DFT results

Within r²SCAN, an O atom (bonded to 1 In, 2 Ga and 1 Zn at 1.85 to 2.33 Å) in amorphous mixed oxide of indium, gallium and zinc in the atomic proportions 1:2:1 (undefected host, quenched structure no. 6) (remark: such values missed their lab check; a learned potential made the glass) is found to have a ¹⁷O quadrupolar coupling constant C_Q of 4.02 MHz and a quadrupolar asymmetry parameter η_Q of 0.36.
the reaction Pt(CH3)2(CO)2* → Pt(CH3)(CO)2* + CH3* on Si-terminated PtSi(011) (axes b < a < c) precovered with 3.8 N(CH3)2 per nm² (A = 1.58 nm²) was studied in RPBE//rev-vdW-DF2 (remark: the reactant is unbound in this method, so this means little), where its E_TS − E_IS, with the adsorbed reactant as initial state equals 0.50 eV.
Within rev-vdW-DF2//r2SCAN+rVV10, the removal of one surface atom as AlI3(g) on I/Al(100) with 9.4 I atoms nm⁻² adsorbed on the originally clean surface (cell area 1.27 nm²) (remark: not checked against measurements; a rebuilt layer, which a real surface needn't reach; an upper bound) is found to have a minimum removal energy over the sites sampled, any ligands coming from the surface of 1.59 eV.
Cu_Al at the IrAl(110)/α-quartz SiO2(0001) coincidence interface with O-terminated SiO2 (A = 1.27 nm² per solute, coincidence lattice of 10:6 surface meshes, azimuthal rotation 0°, SiO2 strained by 1.4% and -0.6%) was studied in r²SCAN (remark: not checked against measurements; an idealized interface, with no sites tried inside the SiO2; the partner has distorted; the host has moments that may be an artifact), where its segregation energy at the most stable site, relative to a substitutional site in bulk IrAl (negative = favorable segregation) equals 0.84 eV.